First-principles data

LAK gives Al on Hf's site in a stack of monoclinic HfO2(010) between TiN(001) electrodes with 7.5 more O per nm² (5.8 Å from the electrode's outer plane at interface 1, in the monoclinic HfO2, at a site bonded to 7 O, 9.4×10¹³ per cm²) (remark: one site in one model) an equilibrium defect charge state at the electrode's Fermi level of -1 e, a defect-to-electrode electron transfer (Bader charge analysis) of -0.35 and a q_B(Al), the net Bader charge of 2.60 e.